Computed values

DFT (r2SCAN) gives BiAc2Te in No. 166 a net magnetization of 0.0 Bohr magnetons per atom.